First-principles data

Crystal	Symmetry	System	Functional	Remark	Result
gas-phase reaction BMe2(OiPr) → BMe2(OH) + propene	-	-	CCSD(T)//PBE0-D3(BJ)	not checked against measurements	298 K reaction enthalpy 60.1 kJ/mol
the gas-phase ion-pair formation e⁻ + nBuOH → nBu⁺ (rearranged) + OH⁻ + e⁻	-	parent molecule: 1-butanol	CCSD(T)//ωB97X-D3(BJ)	not checked against measurements	thermochemical threshold E_th(0 K) 9.32 eV
amorphous 1:1:2 indium-gallium-zinc oxide	-	In atom (bonded to 6 O at 2.13 to 2.37 Å), quenched structure 3, no defects	DFT (r2SCAN)	such values missed their lab check, which had only other elements; a learned potential made the glass	¹¹⁵In quadrupolar coupling constant C_Q -125 MHz; quadrupole asymmetry parameter η 0.71
isolated He⁰–Fe⁰ atom pair	-	lowest-lying state found, taken as positive with the positive pole at Fe	scalar-relativistic r²SCAN	-	dipole moment at a separation of 0.25 Å 1.25 D; dipole moment at a separation of 0.3 Å 1.36 D; dipole moment at a separation of 0.35 Å 1.52 D; dipole moment at a separation of 0.4 Å 1.71 D; dipole moment at a separation of 0.45 Å 1.88 D; dipole moment at a separation of 0.5 Å 2.02 D
dissociation of [W(OH)3(H2O)3]⁺ into [W(OH)4(H2O)2] and H⁺ in aqueous solution	-	-	ωB97M-V/SMD//B3LYP-D4 with no outer waters and a literature proton hydration energy	this method missed its lab check; the method's mean absolute error on like measurements is 4.1 log units	acid dissociation exponent at 25 °C 1.8; standard free energy of reaction (ΔG°_r, 25 °C) 10.4 kJ/mol
O_i in amorphous InGaZnO4 generated with a cooling rate of 270 K/ps	-	at a site where it rests at charge 0 as a peroxide ion, with O bonded to In at 2.18 Å, In at 2.21 Å, and O bonded to In at 2.11 Å	hybrid DFT (HSE06)	a learned potential made the glass; not checked against measurements, and a related check on crystals missed; a single hole may be bound too weakly; one site in one model	effective correlation energy U -1.18 eV
clean Ru(0001)	-	surface Ru atom (bonded to 9 Ru, and to N of the adsorbate; 0.1 Å above the adsorbate-free surface's top heavy atom) beside intact adsorbed HNMe2, 0.99 nm⁻² coverage	r²SCAN on r²SCAN+rVV10 geometries	-	ground-state Bader charge of Ru 0.10 e; Bader charge of Ru with the core hole (hole charge included) -0.18 e
F⁻-induced Ge–O bond scission in the GeO2 model cluster Ge(OH)3-OGeH3 in water	-	3 added explicit waters, c(etchant) = 1 mol/L, along the associative path	ωB97M-V/SMD//B3LYP-D4	this method missed its lab check	electronic energy change on forming the reactant complex from the isolated reactants -64.0 kJ/mol; relative electronic energy of TS1 (Ge–F bond forming, separated reactants = 0) -51.1 kJ/mol; relative electronic energy of the first intermediate (adduct, separated reactants = 0) -72.2 kJ/mol; electronic energy ΔE of the second TS (transfer of 2 H) measured from the separated reactants 3.3 kJ/mol; E_elec rel. to isolated reactants (2nd intermediate, adduct) -13.0 kJ/mol; ΔE_el of the Ge–O bond-breaking transition state TS3 vs. separated reactants -10.6 kJ/mol
deprotonation of aqueous [Fe(NH3)(H2O)5]³⁺ to give [Fe(NH3)(OH)(H2O)4]²⁺ and H⁺	-	-	ωB97M-V/C-PCM//B3LYP-D4 with no outer waters and a literature proton hydration energy	the same calculation in ωB97M-V/SMD missed its lab check	acid dissociation exponent at 25 °C -13.7
HexSH adsorbed on bare θ-TaN(0001), ending in Ta	-	coverage 1.12 per nm², reacted: split into C6H13S (on Ta) and H (on Ta), 1 S-H bond opened	vdW-DF2	the same calculation in r2SCAN+rVV10 missed its lab check; the surface is metastable, as it has a lower form; other products may be lower	energy of reactive adsorption from the gas phase, negative for exothermic adsorption -3.94 eV
amorphous HfO2 with 6.7 OH/nm²	-	reaction SiPh(OMe)3 → SiPh(OMe)2* + OMe* (SiPh(OMe)3 = trimethoxy(phenyl)silane), slab cell with a surface area of 1.19 nm²	ωB97M-V//r²SCAN+rVV10	r2SCAN+rVV10 missed its lab check on barriers; a lower path may exist; a proton moves first, over the path's highest saddle; one patch of a glass that a learned potential made; other bonds change too	transition-state energy (relative to the separated reactants, after a proton's move) -1.64 eV
amorphous phase of Si4O5N2	-	one NH3 molecule, in the limiting constriction of one cell, whose centre lies 2.31 Å from the nearest atom of the undistorted network, shortest contact 1.96 Å for H···O	transition-state theory on r²SCAN+rVV10	not checked against measurements; a learned potential made the glass; one of the path's saddles is unconfirmed, so the barrier may be too low; uncertain by an order of magnitude or more; a real film may be far more permeable	log10 P at 200 °C for that cell (dilute-gas permeability P in mol/(m·s·Pa)) -19.2; log10 P at 400 °C for that cell (dilute-gas permeability P in mol/(m·s·Pa)) -18.0; log10 P at 900 °C for that cell (dilute-gas permeability P in mol/(m·s·Pa)) -16.6
BaNiSn3	I4mm	r2SCAN structure	r²SCAN+SOC + Boltzmann transport with a constant mean free path	the same calculation in r2SCAN missed its lab check	1/(e·abs(mean R_H)) at 295 K 4.73 ×10²² cm⁻³; μ_H/λ at 295 K (mean free path λ in nm) 0.627 cm²/Vs
an isolated pair of neutral F and Na atoms	-	lowest electronic state found	scalar-relativistic r²SCAN	-	HOMO energy at 0.1 Å -2.33 eV; HOMO energy at 0.125 Å -1.94 eV; HOMO energy at 0.15 Å -4.16 eV; HOMO energy at 0.2 Å -9.85 eV; HOMO energy at 0.25 Å -8.08 eV; HOMO energy at 0.3 Å -5.34 eV
a free-standing (100) film of 4 cation layers cut from polar orthorhombic (Pca21) ZrO2	-	polar axis c, with 2 × (O replaced by 2 F) on each face per 26 Å² cell	r²SCAN+rVV10	not checked against measurements	mean cation Bader charge Q_B in cation layer 1 from the surface, averaged over the upper and lower faces 2.77 e; mean cation Bader charge Q_B in cation layer 2 from the surface, averaged over the upper and lower faces 2.68 e
isolated Al⁰–Si⁰ atom pair	-	lowest electronic state found, relative to the separated-atom limit	scalar-relativistic LDA	not checked against measurements	interaction energy at a separation of 1.5 Å 6.267 eV; interaction energy at a separation of 1.6 Å 3.225 eV; interaction energy at a separation of 1.8 Å -0.395 eV; interaction energy at a separation of 2 Å -2.088 eV; interaction energy at a separation of 2.2 Å -2.933 eV
TiN(111), with a full layer of NH in the places of the next N	-	band of the N-H stretch of NH bonded to three Ti (12 modes per cell), 0.9 nm² cell	DFT (PBEsol)	not checked against measurements; an idealized termination	IR intensity per cell from the dynamic dipole normal to the surface 12 km/mol
vacancy-compensated Al-doped Hf0.5Zr0.5O2 (monoclinic, P21/c) with 6.25% Al on cation sites and 1.56% vacancies on O sites	-	-2% biaxial strain relative to the polar phase's (001) plane, lowest-energy orientation for this phase, one Hf15Zr15Al2O63 SQS cell	DFT (PBEsol)	not checked against measurements	mean static dielectric constant at fixed strain 19.4; clamped static out-of-plane κ for the long axis along the film normal and the 2-fold axis in the film plane 17.0; average high-frequency dielectric constant ε_∞ 5.06; minimum principal static dielectric constant (clamped, constant strain) 15.8; second-largest principal static permittivity at constant strain 20.0; largest principal static dielectric constant at fixed strain 22.4
first intermediate in the aqueous cleavage of the Si-O bond of Si(OH)3-OSn(OH)3 (a cluster model of a silicate of Sn) by HF2⁻	-	3 further explicit waters, etchant at 1 mol/L, associative path; at this point: adduct	ωB97M-V/SMD//B3LYP-D4	-	Wiberg bond order between the central Si and the leaving O 0.74; IAO atomic charge at the Si centre 1.88 e; IAO charge on the leaving O -1.05 e; Si-F Wiberg bond order (new bond) 0.42
an adlayer of CH3O on Si-terminated IrSi(011) (axes b < a < c)	-	1.57 nm² cell	r²SCAN+rVV10//rev-vdW-DF2	not checked against measurements	coverage-dependent average formation energy per adsorbate, θ = 0.6 nm⁻², relative to CH4, H2O and H2 in the gas phase -0.28 eV; coverage-dependent average formation energy per adsorbate, θ = 2.5 nm⁻², relative to CH4, H2O and H2 in the gas phase -0.26 eV; coverage-dependent average formation energy per adsorbate, θ = 3.8 nm⁻², relative to CH4, H2O and H2 in the gas phase -0.26 eV; coverage-dependent average formation energy per adsorbate, θ = 5.1 nm⁻², relative to CH4, H2O and H2 in the gas phase -0.26 eV
clean W(110)	-	reaction Ru(tmm)(CO)3 → Ru(tmm)(CO)2* + CO* (Ru(tmm)(CO)3 = tricarbonyl(trimethylenemethane)ruthenium) at a full inhibitor layer of pyridine (bound by pyridine → C5H4N* + ½ H2; 4.7 per nm²), surface cell area 1.48 nm², p = 10 Pa	transition-state theory on optB88-vdW//r²SCAN+rVV10	not checked against measurements; a higher saddle may lie on the way; an unconfirmed saddle; the inhibitors move aside, over an unknown barrier; with estimated vibrations	decadic logarithm of the rate coefficient in s⁻¹ for reaction out of the adsorbed state at 250 °C -13.0
CH3CCHC(CH3)O* → CH3CCHCCH3* + O* on the Al-terminated RuAl(100) surface	-	-	optB88-vdW//rev-vdW-DF2	the same calculation in rev-vdW-DF2 missed its lab check	activation energy from the adsorbed reactant 0.43 eV
clean Pt(110) surface after uptake of 6.9 Cl atoms/nm²	-	removal of one surface atom as PtCl4(g), A = 0.87 nm² per surface cell	RPBE//r²SCAN+rVV10	not checked against measurements; an upper bound; r2SCAN+rVV10's magnetism here may be an artefact	E_rem, lowest value among the sites found, any ligands sourced from the surface 3.57 eV
NH3 attack on an In(OH)2(H2O)-OIn(OH)2(H2O) cluster representing In2O3 with In–O bond rupture in aqueous medium	-	3 additional explicit water molecules, 1 M etchant, pathway in which the metal first binds the incoming group	ωB97M-V/SMD//B3LYP-D4	this method missed its lab check; includes the metal's uptake of water; the metal may hold too few waters; forms with a further bridge, which can be much lower, were left out	Gibbs free energy of association of the separated reactants into the reactant complex at 25 °C -36.2 kJ/mol; G(TS1) − G(separated reactants) for In–N formation at 25 °C -14.5 kJ/mol; ΔG(INT) relative to isolated reactants (bond unbroken, new metal-bound group other than H₂O, T = 25 °C) -66.8 kJ/mol; free energy of the second transition state (In–O bond breaking) relative to the isolated reactants at 25 °C -23.3 kJ/mol; relative Gibbs energy of the post-reaction complex (25 °C, separated reactants as zero) -31.1 kJ/mol